First-principles data

| formula | space group | case | theory | remark | result |
|---|---|---|---|---|---|
| alpha-quartz GeO2 | P3121 | Co on Ge's site | DD-RSH-CAM | this charge state isn't settled | distance from the Co atom to its nearest neighbour, O (charge +4) 1.95 Å; displacement of the Co atom from the lattice site (charge +4) 1.92 Å; distance from the Co atom to its nearest neighbour, O (charge +3) 1.73 Å; displacement of the Co atom from the lattice site (charge +3) 1.97 Å; distance from the Co atom to its nearest neighbour, O (charge 0) 1.73 Å; displacement of the Co atom from the lattice site (charge 0) 0.02 Å |
| zircon (ZrSiO₄) | - | cobalt interstitial | hybrid DFT (HSE06) | - | distance from the Co atom to its nearest neighbour, O (charge -3) 1.90 Å |